Calculated properties

Crystal & System & Theory & Remark & Change in ideal work of separation per segregant atom, Rice-Wang thermodynamic model, segregant at its most favourable site on either fracture surface (negative if embrittling) [eV] \\
\hline
Bi at the Σ13 (431)[1̄11] STGB in bcc Mo & one solute atom per 1.01 nm² & RPBE & only its sign in r2SCAN was checked against measurements & -3.16 \\